Computed values

Crystal; Space group; System; Method; Result
TaCuS₃; Pnma; temperature: 300, mass of: Ta, mass: 51.0; Boltzmann equation in r2SCAN, with Ta's mass set to 51; "wave-like tunneling fraction of the lattice thermal conductivity at 300 K from the Boltzmann transport equation in r2SCAN with the mass of one element altered 1.60 %; four-phonon scattering fraction for heat-carrying modes at 300 K from the Boltzmann transport equation with r2SCAN and an altered atomic mass for one element 5.2 %; mean free path above which phonons carry half of the heat at 300 K (Boltzmann transport equation, r²SCAN, altered mass for one element) 95.9 nm; r2SCAN phonon thermal conductivity in the a direction at 300 K from Boltzmann transport theory with one element's mass artificially altered 4.42 W m⁻¹ K⁻¹; b-axis lattice thermal conductivity at 300 K (BTE, r2SCAN) with the atomic mass of one element changed 14.41 W m⁻¹ K⁻¹; lattice thermal conductivity along the c axis at 300 K (BTE, r2SCAN, one element's mass modified) 4.57 W m⁻¹ K⁻¹"
Mo₅As₄; I4/m; -; DFT-r2SCAN; "modulus of rigidity (G) 91 GPa; E-modulus 230 GPa"